When NaMgBO3 (C2/c) is calculated with HSE06 hybrid DFT, the calculated band-gap energy is 5.81 eV.